DFT results

When V4Se4Br3Cl in Cm is calculated with r²SCAN+D3(BJ), the hole mass (harmonic mean over directions) is 1.330 m_e, the shear modulus (Hill average) is 20.61 GPa, the Young's modulus (Hill average) is 50.93 GPa, the highest zone-centre vibration of the computed cell is 336.1 cm⁻¹, the largest spin moment on one atom is 1.967 μB and the Poisson's ratio (Hill average) is 0.236.
When SrSF6 in C2/m is calculated with HSE (remark: doubtful), the hole mass (harmonic mean over directions) is 1.697 m_e.